{"formula": "InBiSe₂", "sg": "R3̄m, no. 166", "case": "(101̄0) slab, 6.1 Å slab", "xc": "HSE06", "remark": "doubtful: it includes the strain energy of another functional's geometry", "surface energy σ [J/m2]": 0.18}
{"formula": "Y₈As₃Te₄Se", "sg": "R3̄m, no. 166", "case": "neutral vacant Y site (next to 3 As and 3 Te), simulation box of 32 atoms", "xc": "GGA-PBEsol", "average DOS within approximately ±0.4 eV of the Fermi level [states/eV per atom]": 0.336}